When amorphous B61C21N18 at 2.033 g/cm³ is calculated with r2SCAN+rVV10 (remark: a learned potential made the glass), the modulus of elasticity in tension is 204.802 GPa, the mean coordination is 3.733, the bond length averaged over all bonds is 1.611 Å, the energy of formation is -0.100 eV per atom and the mean normal stress (positive in compression) is -4.127 GPa.
When non-crystalline SiC0.333 (2.482 g/cm3) is calculated with r2SCAN+rVV10 (remark: a learned potential made the glass), the modulus of elasticity in tension is 151.489 GPa, the bond length averaged over all bonds is 2.146 Å, the energy of formation is 0.256 eV per atom and the mean normal stress (positive in compression) is -3.788 GPa.
When non-crystalline SiB3.714C9.571 (3.052 g/cm3) is calculated with r2SCAN+rVV10 (remark: a learned potential made the glass), the modulus of elasticity in tension is 502.235 GPa, the mean coordination is 4.063, the bond length averaged over all bonds is 1.640 Å, the energy of formation is 0.496 eV per atom and the mean normal stress (positive in compression) is 14.140 GPa.
When non-crystalline boron-carbon-nitrogen (54 at.% B, 33 at.% C and 13 at.% N, 2.160 g/cm3) is calculated with r2SCAN+rVV10 (remark: a learned potential made the glass), the modulus of elasticity in tension is 231.999 GPa, the mean coordination is 3.603, the bond length averaged over all bonds is 1.587 Å, the energy of formation is 0.023 eV per atom and the mean normal stress (positive in compression) is -3.903 GPa.
When non-crystalline SiC10.375N1.125 (2.609 g/cm3) is calculated with r2SCAN+rVV10 (remark: a learned potential made the glass), the modulus of elasticity in tension is 320.578 GPa, the mean coordination is 3.231, the bond length averaged over all bonds is 1.516 Å, the energy of formation is 0.441 eV per atom and the mean normal stress (positive in compression) is 3.163 GPa.
When non-crystalline SiC0.695 (2.449 g/cm3) is calculated with r2SCAN+rVV10 (remark: a learned potential made the glass), the modulus of elasticity in tension is 184.738 GPa, the bond length averaged over all bonds is 2.019 Å, the energy of formation is 0.287 eV per atom and the mean normal stress (positive in compression) is -9.990 GPa.
We ran r2SCAN+rVV10 on non-crystalline SiC0.923 (2.292 g/cm3) (remark: a learned potential made the glass) and found that its modulus of elasticity in tension is 175.381 GPa, its bond length averaged over all bonds is 1.935 Å, its energy of formation is 0.334 eV per atom and its mean normal stress (positive in compression) is -8.800 GPa.
When non-crystalline silicon-oxygen-hydrogen (52 at.% Si, 10 at.% O and 38 at.% H, 1.826 g/cm3) is calculated with r2SCAN+rVV10 (remark: a learned potential made the glass), the modulus of elasticity in tension is 46.149 GPa, the mean coordination is 3.672, the bond length averaged over all bonds is 2.197 Å, the energy of formation is -0.299 eV per atom and the mean normal stress (positive in compression) is 0.899 GPa.
When non-crystalline Si0.183C0.817:H (40 at.% H, 1.890 g/cm3) is calculated with r2SCAN+rVV10 (remark: a learned potential made the glass), the modulus of elasticity in tension is 104.263 GPa, the mean coordination is 3.547, the bond length averaged over all bonds is 1.669 Å, the energy of formation is 0.137 eV per atom and the mean normal stress (positive in compression) is 3.717 GPa.
When non-crystalline C:H (11 at.% H, 2.505 g/cm3) is calculated with r2SCAN+rVV10 (remark: a learned potential made the glass), the modulus of elasticity in tension is 377.489 GPa, the mean coordination is 3.299, the bond length averaged over all bonds is 1.464 Å, the energy of formation is 0.484 eV per atom and the mean normal stress (positive in compression) is 5.535 GPa.
We ran r2SCAN+rVV10 on non-crystalline Si0.317C0.683:H (18 at.% H, 2.434 g/cm3) (remark: a learned potential made the glass) and found that its modulus of elasticity in tension is 204.990 GPa, its bond length averaged over all bonds is 1.787 Å, its energy of formation is 0.313 eV per atom and its mean normal stress (positive in compression) is 1.255 GPa.
When non-crystalline SiC1.679N0.893 (2.801 g/cm3) is calculated with r2SCAN+rVV10 (remark: a learned potential made the glass), the modulus of elasticity in tension is 262.009 GPa, the mean coordination is 3.383, the bond length averaged over all bonds is 1.673 Å, the energy of formation is -0.106 eV per atom and the mean normal stress (positive in compression) is 2.124 GPa.
When non-crystalline Si0.863C0.137:H (27 at.% H, 2.323 g/cm3) is calculated with r2SCAN+rVV10 (remark: a learned potential made the glass), the modulus of elasticity in tension is 108.823 GPa, the mean coordination is 4.026, the bond length averaged over all bonds is 2.260 Å, the energy of formation is 0.198 eV per atom and the mean normal stress (positive in compression) is 5.249 GPa.
When non-crystalline B0.526N0.474:H (22 at.% H, 2.014 g/cm3) is calculated with r2SCAN+rVV10 (remark: a learned potential made the glass), the modulus of elasticity in tension is 137.593 GPa, the mean coordination is 3.220, the bond length averaged over all bonds is 1.472 Å, the energy of formation is -0.731 eV per atom and the mean normal stress (positive in compression) is 2.993 GPa.